First-principles data

compound & system & theory & remark & H(products) − H(reactants) at 298 K [kJ mol⁻¹] \\
\hline
gas-phase abstraction Ir(acac)(CO)2 + Cl → Ir(CH3C(O)CHC(CH2)O)(CO)2 + HCl & acac: acetylacetonate & PW6B95-D3(BJ)//ωB97X-D3(BJ) & the same calculation in ωB97M-V missed its lab check on transition metals' reaction enthalpies & -42.2 \\